Calculated properties

According to revPBE, Nd2Zr2O7 (space group Fd-3m) (remark: the highest polar mode's) has a TO phonon frequency at Γ of 465 1/cm.

In the lab, InAs (F-43m) shows a zone-centre TO phonon of 27.1 meV (300 K). According to optB88-vdW, zinc-blende indium arsenide has a TO phonon frequency at Γ of 201 1/cm.